Computed values

formula & case & functional & remark & result \\
\hline
P replacing Ru at the coincidence heterointerface of RuAl(110) and the Ti-terminated (111) face of TiN & most stable site, one solute atom per 1.64 nm², matched at 13:21 surface cells, rotated by 11.3°, TiN strained by 1.7% and -1.2% & r²SCAN & an idealized interface, with no sites tried inside the TiN; a lower, rearranged form isn't counted & closest P-Ru separation at the solute atom 2.56 Å; closest P-Al separation at the solute atom 2.57 Å; closest P-Ti separation at the solute atom 2.61 Å; Bader charge of the P solute -1.46 e; volume of the Voronoi polyhedron around the P solute 14.9 Å³ \\
P-segregated Ru(0001)/3C-SiC(111) coincidence interface, Si-terminated & most stable site, one solute atom per 0.76 nm², matched at 4:3 surface cells, rotated by 30°, SiC strained by 1.4% and 1.4% & r²SCAN & an idealized interface, with no sites tried inside the SiC & closest P-Ru separation at the solute atom 2.47 Å; closest P-C separation at the solute atom 3.18 Å; closest P-Si separation at the solute atom 3.20 Å; Bader charge of the P solute -0.27 e; Hirshfeld-partitioned magnetic moment of solute P 0.00 μB; volume of the Voronoi polyhedron around the P solute 13.9 Å³ \\
phosphorus impurity at the (10-11)[1-210] symmetric tilt boundary in hexagonal close-packed ruthenium & most stable site, one solute atom per 0.66 nm² & r²SCAN & - & closest P-Ru separation at the solute atom 2.46 Å; Bader charge of the P solute -0.37 e; volume of the Voronoi polyhedron around the P solute 12.8 Å³ \\
P at the Ru(0001)/Ta-terminated WC-type TaN(0001) coincidence interface & most stable site, one solute atom per 1.01 nm², matched at 16:13 surface cells, rotated by 13.9°, TaN strained by 2.2% and 2.2% & r²SCAN & an idealized interface, with no sites tried inside the TaN & closest P-Ru separation at the solute atom 2.36 Å; closest P-Ta separation at the solute atom 2.53 Å; Bader charge of the P solute -0.50 e; volume of the Voronoi polyhedron around the P solute 12.8 Å³ \\
P at the coincidence-site-lattice interface Ru(0001)/β-Si3N4(0001) & most stable site, one solute atom per 1.58 nm², matched at 25:3 surface cells, rotated by 30°, Si3N4 strained by 2.6% and 2.6% & r²SCAN & an idealized interface, with no sites tried inside the Si3N4 & closest P-Ru separation at the solute atom 2.43 Å; closest P-N separation at the solute atom 3.33 Å; Bader charge of the P solute -0.28 e; volume of the Voronoi polyhedron around the P solute 14.5 Å³ \\